First-principles data

second intermediate of Ge-O bond breaking in the aqueous etching of GeO₂ by HCl (modeled with the Ge(OH)₃-OGe(OH)₃ cluster), 3 further explicit waters, etchant at 1 mol/L, its parts already together, associative path; at this point: adduct | ωB97M-V/SMD//B3LYP-D4 | Ge-O Wiberg bond order (bond to the leaving group) 0.41 | intrinsic atomic orbital charge on the central Ge 1.61 e | intrinsic atomic orbital charge on the leaving O -0.79 e | Ge-Cl Wiberg bond order (new bond) 0.62
the reaction CH3C(O)CHC(CH2)O* + O* → CH2C(O)CHC(CH2)O* + OH* on Pt(111) | harmonic transition-state theory on r²SCAN+rVV10//rev-vdW-DF2 (remark: the same calculation in rev-vdW-DF2 missed its lab check on barriers; the barrier may be too low, as DFT didn't follow the whole path) | log10 of the forward rate constant in s⁻¹ (200 °C, per site at unit coverages) 2.4 | log10 of the forward rate constant in s⁻¹ (300 °C, per site at unit coverages) 4.0 | log10 of the forward rate constant in s⁻¹ (400 °C, per site at unit coverages) 5.2 | log10 of the backward rate constant in s⁻¹ (300 °C, per site at unit coverages) 3.7
Mo(110) whose terrace holds 0.9 Br atoms per nm², etch step *MoBr3 + *Br → MoBr4(g) (the Mo is an adatom, and takes Br from the terrace), in-plane supercell area: 1.12 nm2 | RPBE//r²SCAN+rVV10 (remark: not checked against measurements; the open-shell product is less sure) | desorption energy of the gaseous product (from its lowest adsorbed form found) 4.06 eV
gas-phase dissociative electron attachment e⁻ + Si(iPr)Cl3 → SiCl3 + iPr⁻ | ωB97M-V//ωB97X-D3(BJ) (remark: not checked against measurements) | thermochemical threshold energy at 0 K 4.08 eV
zinc-blende InAs (F-43m), interstitial Mn | r²SCAN+rVV10 | distance from the Mn atom to its nearest neighbour, As (charge +2) 2.60 Å
W(CO)₆ on H-terminated Si(111), all top-layer Si dangling bonds capped by H, adsorbed as the whole molecule, 0.87 per square nanometre | r²SCAN+rVV10 | net Bader charge on the adsorbate -0.03 e | vacuum level shift on adsorption -0.03 eV
diamond-cubic germanium, Mn on a lattice site, ground-state structure at each charge state q | HSE06 hybrid DFT | change in formation energy at a hydrostatic volume change of -1.5% (charge -2, Fermi level at the valence band top) 61 meV | change in formation energy at a hydrostatic volume change of +1.5% (charge -2, Fermi level at the valence band top) -63 meV | change in formation energy at -2% biaxial strain in the (001) plane in the most favourable orientation (charge -2, Fermi level at the valence band top) -116 meV | change in formation energy at +2% biaxial strain in the (001) plane in the most favourable orientation (charge -2, Fermi level at the valence band top) -483 meV | change in formation energy at -1% strain under uniaxial stress along [110] in the most favourable orientation (charge -2, Fermi level at the valence band top) -113 meV | change in formation energy at +1% strain under uniaxial stress along [110] in the most favourable orientation (charge -2, Fermi level at the valence band top) -117 meV
dissociative (e,2e) reaction of gas-phase WF₄ leading to neutral WF₃ and the F⁺ ion | PBE0-D3(BJ)//ωB97X-D3(BJ) (remark: not checked against measurements; a ground state's spin is unsure) | thermochemical threshold energy at 0 K 22.63 eV
first intermediate in the aqueous cleavage of the Si-O bond of SiH-O at a corner of the cage Si4O6, whose other corners bear H (a cluster model of hydrogen silsesquioxane) by water (helped by H3PO4), 3 further explicit waters, etchant at 1 mol/L, associative path; at this point: adduct | ωB97M-V/SMD//B3LYP-D4 | Si-O Wiberg bond order (bond to the leaving group) 0.63 | intrinsic atomic orbital charge on the central Si 1.60 e | intrinsic atomic orbital charge on the leaving O -1.00 e
aqueous cleavage of the Si-Si bond of Si(SiH3)(PH2)(OH)-SiH3 (a cluster model of silicon with phosphorus) by OH⁻, with 3 extra explicit water molecules and 1 M etchant, via an associative route | r²SCAN-D4/SMD//B3LYP-D4 (remark: this method missed its lab check) | Gibbs energy of the product complex relative to the separated reactants (25 °C) -102.2 kJ/mol
anatase titanium dioxide (I4₁/amd, no. 141), interstitial In, at the global minimum of its migration energy profile | r2SCAN meta-GGA (remark: not checked against measurements) | relaxation volume (charge +3, Fermi level at the valence band top) 25.1 Å³ | relaxation volume (charge +3, Fermi level at the conduction band bottom) 23.5 Å³
amorphous InGaZnO₄ generated with a cooling rate of 270 K/ps, Ga atom (bonded to 5 O at 1.86 to 2.03 Å), no defects, quench #4 | LAK on r²SCAN geometries (remark: such values missed their lab check; a learned potential made the glass; the sign means little, as η is near 1) | quadrupole coupling C_Q of ⁷¹Ga 5.7 MHz
AlB2-type lutetium diboride (P6/mmm, no. 191), r2SCAN-relaxed structure | LAK | product ρλ of resistivity and mean free path (constant mean free path, along a) 10.7 ×10⁻¹⁶ Ω m² | product ρλ of resistivity and mean free path (constant mean free path, along c) 12.6 ×10⁻¹⁶ Ω m² | product ρλ of resistivity and mean free path (constant mean free path, from the conductivity's mean over directions) 11.3 ×10⁻¹⁶ Ω m²
SiOCN (amorphous, 11 at% H, model formula Si₄₀O₄₀N₁₈C₁₀H₁₄), one CO molecule, diffusion bottleneck of a single cell, in an Si7N2O5 ring, centered 1.76 Å from the closest atom of the guest-free glass, closest contact d(C–O) = 2.35 Å | PBE0-D3(BJ) on r²SCAN+rVV10 geometries (remark: not checked against measurements; the glass is a bond-switching model; for the intact gas, which may also react with the glass) | barrier to permeation (highest point of the easiest path through the glass, relative to the free gas) 1.93 eV | barrier to diffusion (highest point of the easiest path through the glass, relative to the lowest site) 2.33 eV
clean Co(0001) surface, C atom (in CH3; bonded to 3 H, and to 3 Co of the surface) of reacted AlMe2Cl (split into CH3Al (on Co), CH3 (on Co) and Cl (on Co)), 1.19 nm⁻² coverage | PBEsol ΔSCF on r²SCAN+rVV10 geometries (remark: its lab check passed, but had no case like this; other products may be lower) | core-level C 1s binding energy (from the Fermi level, calibrated to one measured line) 283.93 eV
Ga–O bond breaking mediated by two HF in the Ga₂O₃ model compound Ga(OH)₂(H₂O)-OGa(OH)₂(H₂O) in water, via initial addition of the incoming ligand to the metal, 1 M etchant as a preformed complex, 3 added explicit waters | PBE0-D3(BJ)/SMD//B3LYP-D4 (remark: this method missed its lab check; the change with temperature is unreliable; the metal has fewer neighbors than in many solids, so may react far more easily than its film; the metal may hold too few waters; ωB97M-V's barriers on metals are below measured ones; forms with a further bridge, which can be much lower, were left out) | log10 of the Eyring rate per bond in s⁻¹ (80 °C, 1 mol/L of preassociated etchant) 6.4
amorphous In-Ga-O with In:Ga = 1:1, O atom (bonded to 3 In and 1 Ga; 3.34 Å from the defect) at interstitial H (charge +1; as a hydroxyl; nearest metals In at 2.7 Å, In at 2.7 Å, In at 2.9 Å, Ga at 2.9 Å and In at 3.0 Å) | HSE06 on r²SCAN geometries (remark: such values missed their lab check; a learned potential made the glass) | quadrupole coupling C_Q of ¹⁷O -1.94 MHz
electron-attachment-induced fragmentation of vapor-phase HfCl₃(OCH₂CF₃) into HfCl₂(OCH₂CF₃)⁻ and neutral Cl | r²SCAN-D4//ωB97X-D3(BJ) (remark: not checked against measurements) | thermochemical threshold energy at 0 K 4.28 eV
the gas-phase dissociative ionization e⁻ + SeBr4 → SeBr3⁺ + Br + 2 e⁻ | PBE0-D3(BJ)//ωB97X-D3(BJ) (remark: not checked against measurements) | thermochemical threshold energy at 0 K 9.21 eV
near-interfacial H_i defect in a heterostructure of HfO₂/SiO₂ on Si₀.₇₅Ge₀.₂₅(001) epitaxially strained to Si, 1.0 Å into the Si0.75Ge0.25 from interface 1, the upper (001) face of Si0.75Ge0.25 against SiO2, bonded to 2 Si at charge +1, bonded to 1 Si at charge -1, Fermi level at the VBM of Si0.75Ge0.25, against H2 molecules | HSE06 hybrid DFT (remark: one site in one model; probably a metastable form; its depth differs with its charge; not checked against measurements) | formation energy (charge -1) 1.72 eV
gas-phase reaction GeHF₂⁻ → GeHF⁻ + F | ωB97M-V//ωB97X-D3(BJ) (remark: not checked against measurements) | dissociation energy at 0 K 5.53 eV
a shorted capacitor of polar (Pca21) Hf0.5Zr0.5O2 (001) between Mo(110) electrodes, 8 cation planes thick, ordered alloy, bcc Mo strained to fit the film, abrupt single-domain model, polarization counted from cubic fluorite, with 1/6 O removed for each outermost cation at its top interface, polarized away from the top interface | LDA on r²SCAN+rVV10 geometries (remark: not checked against measurements; includes any change in the interface's reconstruction) | energy change from the stoichiometric interface (relative to O2 at 0 K, uncorrected) 4.69 eV per O removed
gas-phase reaction ZrCl(NMe2)3 → Zr(NMe2)3 + Cl | a collision-limit estimate on ωB97M-V//PBE0-D3(BJ) (remark: not checked against measurements) | log10 of an upper bound on the high-pressure rate constant in s⁻¹ (200 °C) -41.7 | log10 of an upper bound on the high-pressure rate constant in s⁻¹ (300 °C) -31.4 | log10 of an upper bound on the high-pressure rate constant in s⁻¹ (400 °C) -24.2
beta-Si3N4 (P63/m), Cr on Si's site, charge -2, spin 2, about Cs symmetry | DD-PBE0 on HSE06 geometries | net spin on all the Cr atoms 3.50 electrons | net spin on all the N atoms 0.33 electrons | net spin on all the Si atoms 0.17 electrons